Computed values

Al1 La2 O6 Y1 (space group R-3)
functional: DFT (PBEsol)
bulk modulus B0: 154 GPa

Co1 H6 Y1 (space group R-3m)
functional: HSE06 hybrid DFT
bulk modulus B0: 86 GPa